{"formula": "trigonal B₂Al₄AsSb₅", "sg": "P3m1", "case": "under +4.5% shear between [0001] and [11̄00]", "xc": "GGA-PBEsol", "remark": "without LO-TO splitting", "highest zone-center phonon [cm-1]": 539}
{"formula": "tetragonal HfIn₂Tl", "sg": "I4̄m2", "xc": "GGA-PBEsol", "formation energy [eV/atom]": -0.02}